| compound | symmetry | functional | volume [Å³ per atom] |
|---|---|---|---|
| trigonal CaIn2O2 | No. 164 | r2SCAN meta-GGA | 17.1 |